{"compound": "Hf4NbN4", "space_group": "I4/m", "method": "PBEsol", "formation energy [eV per atom]": -1.7}
{"compound": "HfTiCoSi₂", "space_group": "#119", "method": "HSE06", "remark": "doubtful: it includes the strain energy of another functional's geometry", "formation energy [eV per atom]": -0.2}
{"compound": "YPd₂Al₃", "space_group": "#191", "method": "r2SCAN", "formation energy [eV per atom]": -0.9}
{"compound": "CaAgTe₂", "space_group": "#123", "method": "r2SCAN-L", "formation energy [eV per atom]": -0.8}
{"compound": "TaMoReSe₆", "space_group": "#8", "method": "LDA", "remark": "doubtful: it includes the strain energy of another functional's geometry", "formation energy [eV per atom]": -0.7}
{"compound": "Ge₂Sn₇C₃", "space_group": "#8", "method": "PBEsol", "formation energy [eV per atom]": 0.5}
{"compound": "CrTiSiC₃", "space_group": "#156", "method": "HSE06", "formation energy [eV per atom]": 0.1}
{"compound": "PbSrSbBr", "space_group": "#160", "method": "RPA@r2SCAN", "formation energy [eV per atom]": -1.2}
{"compound": "chalcopyrite AgInSe₂", "method": "r2SCAN", "formation energy [eV per atom]": -0.5, "experiment": "formation enthalpy -241.8 kJ/mol"}
{"compound": "WTi₂Si₂C₅", "space_group": "#160", "method": "optB88-vdW", "remark": "doubtful: it includes the strain energy of another functional's geometry", "formation energy [eV per atom]": 0.0}
{"compound": "Mg₆CuGa₂", "space_group": "#189", "method": "SevenNet-l3i5 (machine-learned potential)", "formation energy [eV per atom]": -0.1}
{"compound": "LaFeSi", "space_group": "P4/nmm", "method": "LDA", "remark": "doubtful: it includes the strain energy of another functional's geometry", "formation energy [eV per atom]": -0.6}
{"compound": "ZrSc₂Pt₃Cd₃", "space_group": "#38", "method": "HSE06", "formation energy [eV per atom]": -0.8}
{"compound": "CrAgTe₄", "space_group": "#10", "method": "r2SCAN", "remark": "doubtful: it includes the strain energy of another functional's geometry", "formation energy [eV per atom]": -0.2}
{"compound": "Cd2Zn3STe4", "space_group": "R3m", "method": "optPBE-vdW", "remark": "doubtful: it includes the strain energy of another functional's geometry", "formation energy [eV per atom]": -0.5}
{"compound": "PbGe₂SSe₂", "space_group": "#156", "method": "SOGGA11", "formation energy [eV per atom]": -0.2}